Calculated properties

Calculations on interstitial antimony in diamond (C) (in the most stable geometry along its diffusion pathway) with HSE (remark: a rival form or path lies close; the same calculation in r2SCAN missed its lab check) yield a relaxation volume (charge 0) of 27.9 Å³.
Calculations on the surface dissociation step CHNH$_{2}$* + * → CNH$_{2}$* + H* on Al/Co-terminated CoAl(110) with harmonic transition-state theory on r²SCAN+rVV10//rev-vdW-DF2 (remark: the same calculation in rev-vdW-DF2 missed its lab check on barriers; the saddle is mainly another motion than the bond's breaking; the slab's lower magnetic state isn't used) yield a log10 of the forward rate constant in s⁻¹ (200 °C) of 10.9, a log10 of the forward rate constant in s⁻¹ (300 °C) of 11.3, a log10 of the forward rate constant in s⁻¹ (400 °C) of 11.6 and a log10 of the backward rate constant in s⁻¹ (300 °C, per site at unit coverages) of 0.2.
With rev-vdW-DF2, we obtain for adsorbed Al(CH$_{3}$)ClI on Al-terminated Al$_{3}$Ta(110) a Al-Cl bond length within the adsorbate of 2.40 Å and a Al-I bond length within the adsorbate of 2.82 Å.
With PBE0-D3(BJ), we obtain for the gas-phase reaction BH2(OEt) → BH3 + MeCHO (remark: not checked against measurements) a reaction enthalpy at 298 K of 225.6 kJ/mol and a reaction entropy at 298 K and 1 bar of 147 J/(mol K).